When a surface Ti atom (bonded to 8 Si, and to 2 C of the adsorbate; level with the adsorbate-free surface's top heavy atom) beside intact adsorbed C2H2 on bare C54-TiSi2(001) (coverage 0.64 per nm²) is calculated with PBEsol ΔSCF on r²SCAN+rVV10 geometries (remark: its lab check passed, but had no case like this; the thin slab distorts; the surface is metastable, as it has a lower form; its calibration, in a metal, may not carry over), the core-level Ti 2p3/2 binding energy (from the Fermi level, calibrated to one measured line) is 453.68 eV.
When a surface Ti atom (bonded to 5 N, and to In of the adsorbate; 0.1 Å below the adsorbate-free surface's top heavy atom) beside the adsorbed product of the step InMe3 → InMe2* + Me* on clean TiN(100) (surface coverage 0.86 nm⁻²) is calculated with r²SCAN ΔSCF on r²SCAN+rVV10 geometries (remark: its lab check passed, but had no case like this; its calibration, in a metal, may not carry over; the product may have lower forms), the core-level Ti 2p3/2 binding energy (from the Fermi level, calibrated to one measured line) is 454.77 eV.
When a Ti atom (bonded to 4 I, and to Co and 3 Si of the surface) of intact adsorbed TiI4 on bare CoSi2(111), ending in a Si-Co-Si trilayer (coverage 0.91 per nm²) is calculated with RPBE ΔSCF on r²SCAN+rVV10 geometries (remark: its lab check passed, but had no case like this; partly dissociated, with a bond stretched by over 18%; its calibration, in a metal, may not carry over; at best metastable, as a reacted form is lower; less sure for a transition metal in a compound), the core-level Ti 2p3/2 binding energy (from the Fermi level, calibrated to one measured line) is 454.77 eV.
We ran r²SCAN ΔSCF on a Ti atom (bonded to 6 N at 2.05 to 2.13 Å; 3.1 Å from the defect's centre; 2.1 Å into the electrode from the electrode's outer plane against the amorphous HfO2) at interstitial H (1.0 Å outside the electrode's outer plane against the amorphous HfO2) in a stack of amorphous HfO2 and amorphous SiO2 between TiN(001) electrodes with 1.7 more O per nm² (remark: atoms' shifts narrowly missed their lab check; one small model of the interface; the stack has a lower, rebuilt form) and found that its core-level Ti 2p3/2 binding energy (from the Fermi level, calibrated to one measured line) is 455.22 eV and its core-level Ti 2p binding-energy shift (relative to the mean line inside the electrode without the defect) is 0.09 eV.
When a surface Ti atom (bonded to H and 9 Ti; 0.1 Å below the adsorbate-free surface's top heavy atom) beside reacted hexafluoroacetylacetone (enol) (split into C5HF4O2 (on Ti), 2 × F (on Ti) and H (on Ti)) on bare Ti(0001) surface (surface coverage 0.84 nm⁻²) is calculated with r²SCAN ΔSCF on r²SCAN+rVV10 geometries (remark: its lab check passed, but had no case like this; other products may be lower), the core-level Ti 2p3/2 binding energy (from the Fermi level, calibrated to one measured line) is 453.52 eV, the core-level Ti 2p3/2 binding-energy shift (relative to the substrate's own line) is -0.20 eV, the initial-state part of the Ti 2p3/2 shift (relative to the substrate's own line) is -0.14 eV and the final-state (screening) part of the Ti 2p3/2 shift (relative to the substrate's own line) is -0.06 eV.
When a surface Ti atom (bonded to 5 O, and to S of the adsorbate; 1.0 Å below the adsorbate-free surface's top heavy atom) beside the adsorbed product of the step H2S → SH* + H* (H2S dissociates at a bond to H) on bare (110) surface of rutile TiO₂ (surface coverage 0.87 nm⁻²) is calculated with PBEsol ΔSCF on r²SCAN+rVV10 geometries (remark: its lab check passed, but had no case like this; its calibration, in a metal, may not carry over; the product may have lower forms; less sure for a transition metal in a compound), the core-level Ti 2p3/2 binding energy (from the vacuum level of the adsorbate-free surface, calibrated to one measured line) is 463.23 eV.
We ran RPBE ΔSCF on r²SCAN+rVV10 geometries on a Ti atom (bonded to 4 Cl, and to 4 W of the surface) of intact adsorbed TiCl4 on bare W(110) surface (surface coverage 0.88 nm⁻²) (remark: its lab check passed, but had no case like this; its calibration, in a metal, may not carry over; at best metastable, as a reacted form is lower; less sure for a transition metal in a compound) and found that its core-level Ti 2p3/2 binding energy (from the Fermi level, calibrated to one measured line) is 454.40 eV.
When a Ti atom (bonded to 4 I, and to O of the surface) of intact adsorbed TiI4 on hydroxylated (1̄11) face of monoclinic-phase HfO₂ bearing 2.3 terminal and 2.3 bridging OH groups per square nanometer (surface coverage 0.76 nm⁻²) is calculated with PBEsol ΔSCF on r²SCAN+rVV10 geometries (remark: its lab check passed, but had no case like this; its calibration, in a metal, may not carry over; a bond of the surface opens; less sure, as electrons probably drifted into a level that the hole pulls down; less sure for a transition metal in a compound), the core-level Ti 2p3/2 binding energy (from the vacuum level of the adsorbate-free surface, calibrated to one measured line) is 461.83 eV.
We ran r²SCAN ΔSCF on r²SCAN+rVV10 geometries on a Ti atom (bonded to 4 O, and to Cu of the surface) of intact adsorbed Ti(OMe)4 on bare Cu(111) surface (surface coverage 1.14 nm⁻²) (remark: its lab check passed, but had no case like this; its calibration, in a metal, may not carry over; less sure for a transition metal in a compound) and found that its core-level Ti 2p3/2 binding energy (from the Fermi level, calibrated to one measured line) is 456.21 eV.
When a Ti atom (bonded to 4 Cl, and to Ge of the surface) of intact adsorbed TiCl4 on unpassivated germanium (100) in the p(2×2) tilted-dimer structure (surface coverage 0.78 nm⁻²) is calculated with PBEsol ΔSCF on r²SCAN+rVV10 geometries (remark: its lab check passed, but had no case like this; its calibration, in a metal, may not carry over; less sure, as electrons probably drifted into a level that the hole pulls down; less sure for a transition metal in a compound), the core-level Ti 2p3/2 binding energy (from the vacuum level of the adsorbate-free surface, calibrated to one measured line) is 460.68 eV.
When a Ti atom (in Cl3Ti; bonded to 3 Cl, and to 3 O of the surface) of the adsorbed product of the step O-H* + TiCl4 → O-TiCl3* + HCl on amorphous Ta₂O₅ with a surface OH density of 4.7 nm⁻² (surface coverage 0.79 nm⁻²) is calculated with HSE06 ΔSCF on r²SCAN+rVV10 geometries (remark: its lab check passed, but had no case like this; one small patch, and a learned potential made the glass; the surface is metastable, as it has a lower form; its calibration, in a metal, may not carry over; the product may have lower forms; less sure, as electrons probably drifted into a level that the hole pulls down; less sure for a transition metal in a compound), the core-level Ti 2p3/2 binding energy (from the vacuum level of the adsorbate-free surface, calibrated to one measured line) is 463.08 eV.
When a Ti atom (bonded to 5 N at 1.93 to 2.16 Å and 1 F at 2.45 Å; bonded to the added F; 2.2 Å into the electrode from the electrode's outer plane) at interstitial F (2.4 Å into the electrode from the electrode's outer plane) in a stack of MIM structure with a monoclinic ZrO₂(010) dielectric, TiN(001) electrodes and 5.5 × 10¹⁴ cm⁻² of excess O is calculated with PBEsol ΔSCF on r²SCAN geometries (remark: atoms' shifts narrowly missed their lab check; one small model of the interface; includes a wider rearrangement of the stack; atoms move off their sites), the core-level Ti 2p3/2 binding energy (from the Fermi level, calibrated to one measured line) is 455.48 eV, the core-level Ti 2p binding-energy shift (relative to the mean line inside the electrode without the defect) is -0.01 eV, the initial-state part of the Ti 2p shift (relative to the mean line inside the electrode without the defect) is -0.07 eV and the final-state (screening) part of the Ti 2p shift (relative to the mean line inside the electrode without the defect) is 0.06 eV.
When a Ti atom (bonded to 4 Cl, and to 2 O of the surface) of intact adsorbed TiCl4 on AlN(101̄0) slab with each top Al terminated by a single OH and each top N by a single H (surface coverage 1.08 nm⁻²) is calculated with r²SCAN ΔSCF on r²SCAN+rVV10 geometries (remark: its lab check passed, but had no case like this; the surface is metastable, as it has a lower form; its calibration, in a metal, may not carry over; less sure, as electrons probably drifted into a level that the hole pulls down; less sure for a transition metal in a compound), the core-level Ti 2p3/2 binding energy (from the vacuum level of the adsorbate-free surface, calibrated to one measured line) is 463.11 eV.